DFT results

crystal & symmetry & system & theory & result \\
\hline
MnMg2BiO6(2-1-13) & R3 & terminated by Mg over O & DFT-r2SCAN & E_vac − EF 5.57 eV \\
chalcopyrite CuBSe2(101) & - & terminated by Cu over Se, from the bulk band edges & DFT-r2SCAN & ionisation energy 4.68 eV \\